Calculated properties

formula & symmetry & functional & remark & result \\
\hline
ZrPbP2O8 & P-3m1 & DFT-PBEsol & doubtful & directional harmonic mean hole mass ⟨1/mh*⟩⁻¹ 4.165 m_e \\
Bi2CsF7 & Cmmm & r²SCAN+D4 & - & directional harmonic mean hole mass ⟨1/mh*⟩⁻¹ 0.773 m_e \\
AlIn2Y2N5 & R-3m & DFT (r2SCAN) & - & directional harmonic mean hole mass ⟨1/mh*⟩⁻¹ 0.635 m_e \\
scandium orthoniobate & I41/amd & DFT-PBEsol & - & directional harmonic mean hole mass ⟨1/mh*⟩⁻¹ 1.361 m_e \\
La2C2P4ClF & Pm & DFT (r2SCAN) & doubtful: the gap is so narrow that the bands may be inverted & directional harmonic mean hole mass ⟨1/mh*⟩⁻¹ 0.299 m_e \\
ordered Sc0.25In0.25Al0.5N & C2/m & HISS & doubtful & directional harmonic mean hole mass ⟨1/mh*⟩⁻¹ 0.691 m_e \\
CdSbCl & P21/m & SCAN+rVV10 & doubtful: this method may have relaxed the cell to another structure than the given one & directional harmonic mean hole mass ⟨1/mh*⟩⁻¹ 0.501 m_e \\
TePBr & P3m1 & rev-vdW-DF2 & - & directional harmonic mean hole mass ⟨1/mh*⟩⁻¹ 0.561 m_e; shear modulus (VRH average) 20.11 GPa; aggregate Young's modulus Y (VRH) 49.89 GPa; elastic constant C11 84.46 GPa; elastic constant C12 20.28 GPa \\
InMgCaNaBr6 & R3 & DFT-PBEsol & - & directional harmonic mean hole mass ⟨1/mh*⟩⁻¹ 2.908 m_e; shear modulus (VRH average) 8.98 GPa; aggregate Young's modulus Y (VRH) 24.05 GPa; elastic constant C11 38.81 GPa; elastic constant C12 22.41 GPa \\
Ag2GeS2Se & Cmc21 & r²SCAN+D3(BJ)-ATM & doubtful & directional harmonic mean hole mass ⟨1/mh*⟩⁻¹ 0.831 m_e \\
K4Cu4Se3S & Imm2 & DFT (r2SCAN) & - & directional harmonic mean hole mass ⟨1/mh*⟩⁻¹ 0.254 m_e; highest zone-center phonon frequency of the computed cell 276.8 cm^-1; energy relative to the composition-weighted average of KCuSe and KCuS in their P63/mmc forms 4.075 meV atom⁻¹ \\
Cd3PbTeSSe2 & Cm & MS2 & - & directional harmonic mean hole mass ⟨1/mh*⟩⁻¹ 0.763 m_e \\